Calculated properties

## adsorbed iron cluster of 2 atoms on single-layer MoTe₂, before reaction with the surface
HSE06+D3(BJ)//r2SCAN+rVV10 results
remark: the same calculation in r2SCAN+rVV10 missed its lab check; an atom lies within the surface; rests on an intact structure that is metastable against reacting with the surface; the program warned about an electronic state
E(heaped or upright) − E(flat-lying): -0.97 eV

## Ga vacancy near the Al₂O₃/As-terminated In₀.₅Ga₀.₅As(001) interface, 5.4 Å into the In0.5Ga0.5As from interface 1, the upper As-terminated (001) face of In0.5Ga0.5As against Al2O3, at a site bonded to 4 As, Fermi level at the VBM of In0.5Ga0.5As, against α-Ga
DFT-r2SCAN results
remark: one site in one model; not converged with the cell's size; not checked against measurements
formation energy of the defect with charge q = -1: 3.21 eV

## reaction Ru(acac)2(CO)2* → Ru(acac)(CO)2* + acac* on Ru/Si-terminated CsCl-type RuSi(110), acac: acetylacetonate
rev-vdW-DF2 results
remark: this method missed its lab check; DFT didn't follow the whole path
Ea from the adsorbed reactant: 0.88 eV

## gas-phase dissociation Zr(NMe2)3(SMe) → Zr(NMe2)2(SMe) + NMe2
ωB97M-V//ωB97X-D3(BJ) results
remark: not checked against measurements
BDE at 0 K: 3.86 eV

## solid Ti(C8H14NO2)2(NEt2)2 (C8H14NO2 has SMILES COCCN=C(C)C=C(C)[O-]), hypothetical P21/c molecular crystal with 4 formula units in the primitive cell, packing taken from the Zr analog
rev-vdW-DF2 results
density: 1.229 g/cc
unit cell dimension along the unique axis: 11.123 Å

## a-ZrF₄, reaction Zr* + 4 F* + 2 CH3OH(g) → Zr vacancy + ZrF2(OCH3)2(g) + 2 HF(g) at a top Zr atom (originally bonded to 6 F), periodic surface cell, 1.39 nm² in area
r2SCAN+rVV10 results
remark: this method missed its lab check on which materials etch; one site of one small amorphous model
overall reaction energy per atom removed: 3.81 eV

## ordered Ga₀.₅Al₀.₅Sb in P-4m2, No. 115, Pdᵢ, ordered phase of the alloy
DD-RSH-CAM results
shortest Pd–Al bond length, q = 0: 2.53 Å

## the transition state for diffusion of F into the Si-terminated hexagonal MoSi2(10-11) surface, the most weakly bound atom of an adsorbed layer of 9.8 F atoms/nm² (7 per cell), with the others left on the surface, between its most stable site on the surface and that up to 2.15 Å deep
rev-vdW-DF2 results
remark: a whole plane shifted sideways, so it may depend on the slab's size; the saddle leads to a state with another adatom moved
lower of the two F vibrational frequencies perpendicular to the path (host atoms fixed): 262 cm⁻¹
frozen-host vibration frequency of the fluorine atom for the harder of its two modes transverse to the path: 343 cm⁻¹

## SiN(CH₂CH(CH₃)(O))(CH₃)₂(ad) on the nickel (111) crystal face
rev-vdW-DF2 results
minimum adsorbate–surface O–Ni distance: 1.98 Å
minimum adsorbate–surface Si–Ni distance: 2.11 Å
C-C bond length of the adsorbed species: 1.53 Å
d(C–O) in the adsorbate: 1.43 Å
longest C-N bond length in the adsorbate: 1.51 Å
d(N–Si) in the adsorbate: 2.04 Å

## thermal Cu ALD on a Cu(111) surface with [Cu(Me-amd)]2 as precursor and B₂H₆ as co-reactant, doses: 10 Pa for 2 s then 100 Pa for 10 s, with 5 s purges, Me-amd: N,N'-dimethylacetamidinate
a mean-field microkinetic model on r2SCAN+rVV10//rev-vdW-DF2 (worse than guessing on published processes) results
remark: this model missed its lab check; the precursor already loosens a ligand as it lands; the model has no sink for the precursor's carbon, so any that stays limits growth; unlimited, CVD-like growth from an endless supply of gas, with solid B favoured
net growth per cycle (GPC) of Cu at 200 °C: 75 atoms/nm²
net growth per cycle (GPC) of Cu at 400 °C: 240000 atoms/nm²

## m-phase HfO₂ (P21/c) containing scandium at 6.25% and phosphorus at 6.25% of all cations, no applied stress, one SQS realization with cell contents Hf₂₈Sc₂P₂O₆₄
r2SCAN+rVV10 results
orientationally averaged static dielectric constant, clamped cell: 16.8
smallest principal component of the clamped static dielectric tensor: 14.2
middle eigenvalue of the static dielectric tensor at fixed strain: 16.4
maximum principal static dielectric constant, strain-clamped: 20.0

## the reaction SiH3Cl* → SiH3* + Cl* on Si-terminated Mo3Si(110) precovered with 8.9 Si per nm², 1.35 nm² cell
optB88-vdW//rev-vdW-DF2 results
remark: not checked against measurements
ΔEr (each adsorbed species calculated separately): -0.78 eV

## wurtzite ZnO in P63mc, Ag on Zn's site next to interstitial Li, charge +1, spin 1/2, about Cs symmetry, nucleus: Zn with 4 O at 1.95 to 1.99 Å, 2.97 Å from the atom with the most spin, mean of 2 alike
r2SCAN on HSE06 geometries results
zinc-67 nuclear quadrupole coupling constant (NQCC): -7.24 MHz
net spin within the atom's Voronoi cell: 0.008 electrons

## hydroxylated monoclinic HfO2(-111), with 2.3 terminal OH and 2.3 bridging OH per nm², C atom (in C4H12N2Sn; bonded to 3 H and N; one of 4 alike) of the adsorbed product of the step O-H* + O-Sn(NMe2)3* → (O)2Sn(NMe2)2* + HNMe2 (earlier: Sn(NMe2)4 binds at O-H and loses NMe2 as HNMe2), coverage 0.76 per nm²
r2SCAN on r2SCAN+rVV10 geometries results
remark: the product may have lower forms
Bader effective charge of carbon in the ground state: 0.28 e
Bader charge on C in the core-hole state, including the charge of the hole: -0.81 e
screening electrons gained by the adsorbate with the core hole (Bader count, which overstates charge transfer): 0.18
initial-state C 1s CLS range over like atoms (max − min): 0.35 eV

## non-crystalline In–Ga–Zn oxide with [In]:[Ga]:[Zn] = 5:1:6, O atom (bonded to 2 In and 2 Zn; 3.43 Å from the defect) at an O vacancy holding two H (charge +2; as one H on metal and a hydroxyl; the missing O was bonded to 1 In and 2 Zn; nearest metals Zn at 1.9 Å, Zn at 2.0 Å, In at 2.2 Å, Zn at 2.7 Å and Zn at 3.1 Å)
LAK on r2SCAN geometries results
remark: such values missed their lab check; a learned potential made the glass
¹⁷O C_Q: -2.78 MHz

## InSb:Ge (F-43m, N_Ge = 4.5×10²⁰ cm⁻³, 3.12% of Sb sites), neutral dopants in a periodic supercell, lattice constants fixed at the undoped r2SCAN+rVV10 values, without SOC
LAK on r2SCAN geometries results
remark: the same calculation in HSE06 missed its lab check
computed bandgap shift upon doping, measured between the host-like band edges: -0.035 eV

## aqueous In(OH)₂(H₂O)-NHIn(OH)₂(H₂O) + HF reaction (In–N cleavage, InN cluster model), explicit solvation by 3 further H2O, 1 mol dm⁻³ etchant, mechanism in which the metal first coordinates the new ligand
PBE0-D3(BJ)/SMD//B3LYP-D4 results
remark: this method missed its lab check; the metal has fewer neighbors than in many solids, so may react far more easily than its film; the metal may hold too few waters; ωB97M-V's barriers on metals are below measured ones; forms with a further bridge, which can be much lower, were left out
Gibbs free energy barrier at 25 °C (largest rise from the reactants or any preceding minimum): 52.7 kJ mol⁻¹
log10(k_Eyring/s⁻¹) per bond at 25 °C with 1 mol/L etchant: 3.6

## monoclinic ZrO₂ in P2₁/c, No. 14, (Si_Zr + Ca_Zr) complex, charge -1, spin 1/2, about C1 symmetry, nucleus: Zr with 7 O at 2.07 to 2.26 Å, 2.26 Å from the atom with the most spin
DFT-HSE06 results
remark: this charge is never the stable one; the isotropic part lacks core polarization
b(⁹¹Zr) (axial hf coupling, A∥ = a + 2b): -0.43 MHz

## interface-adjacent H interstitial in the HfO₂/GaN(0001) heterostructure, 2.4 Å into the GaN from interface 2, the N face, (000-1), of GaN against HfO2, bonded to 1 N at charge +1, bonded to 3 Ga at charge -1, Fermi level at the VBM of GaN, against H2 molecules
HISS results
remark: one site in one model; not checked against measurements
formation energy of the defect with charge q = 0: 3.02 eV
formation energy of the defect with charge q = -1: 4.85 eV

## reaction Zr(CH3O)* + H* → Zr* + CH3OH* on Al-terminated D023-ZrAl3(110)
rev-vdW-DF2 results
remark: this method missed its lab check; the saddle is only one stage's, and another may be higher; DFT didn't follow the whole path
transition-state energy relative to the separately adsorbed reactants: 2.15 eV

## bare (0001)-oriented Ru, band of the C-C stretch of CH bonded to two C and Ru (mixed with the bend of CH bonded to two C and Ru; the highest in wavenumber of 4 such; 2 modes per cell) at the reacting site after the step aniline → NHPh* + H* (aniline dissociates at a bond to H), computational cell 1.0 nm² in area
r2SCAN+rVV10 results
remark: the product may have lower forms
relative contribution of the named vibration to the band: 54 %

## interstitial O in loosely packed, low-density amorphous InGaZnO₄ (5.53 g/cm³), mean of the values at the individual sites
DFT-r2SCAN results
remark: a learned potential made the glass; not checked against measurements, and a related check on crystals missed
(0/2-) CTL above the VBM: 0.34 eV

## the reaction SiI3* → SiI2* + I* on Ni/Si-terminated NiSi(010) (axes b < a < c)
rev-vdW-DF2 results
remark: not checked against measurements; an adsorbate has partly split
ΔEr (each adsorbed species calculated separately): -0.70 eV

## transition state of the gas-phase reaction Ru(cyclo[CHCHCHCHN])(EtCp) + Si(OH)3(Si(OH)3) → Ru(Si(OH)3)(EtCp) + Si(OH)3(cyclo[NCHCHCHCH]), singlet path; second reactant: a molecular model of an oxygen vacancy, which is an Si-Si bond; surface modeled: silica
ωB97X-D3(BJ) results
remark: another of the model's groups binds in the highest saddle, which may lie too low
interatomic distance R(Si-N) of the incipient bond: 2.16 Å
Mayer bond order of the incipient Si···N bond: 0.34